Computed values

Crystal, Space group, Method, Electron band mass [mₑ]
MnMg6Se8, Fm-3m, r²SCAN, 0.66
Ga2CaAs2O7, R32, r²SCAN, 1.60
Ra2CmOsO6, Fm-3m, r²SCAN, 0.50
Mn2MgS4, I41/amd, r²SCAN, 0.61
Chevrel-phase Mo3MgSe4, P-1, r²SCAN, 1.40
KTlGeS3, C2/m, r2SCAN+rVV10, 1.10
S2Br2, Aea2, r2SCAN+rVV10, 3.50
CrIn3S6, R3, r²SCAN, 1.30